Calculated properties

formula  system  functional  remark  specific resistance added to the clean boundary's [fΩ m²]  specific resistance [fΩ m²]  mean electron reflection probability [%]  Landauer conductance per area [×10¹⁵ S/m²]
interstitial C at the Σ5 (310)[001] symmetric tilt grain boundary in L12 Al3Sc  1.89 solute atoms per nm²  LAK + Landauer transport  the same calculation in r2SCAN missed its lab check on pure metals' clean boundaries; may not be converged  0.56  2.37  57.7  0.2439
phosphorus at a Σ3 (110) twist grain boundary in body-centered cubic molybdenum  substitutional at Mo site, 1.19 solute atoms/nm²  LAK + Landauer transport  the same calculation in r2SCAN missed its lab check on pure metals' clean boundaries; may not be converged  0.198  0.990  52.4  0.5294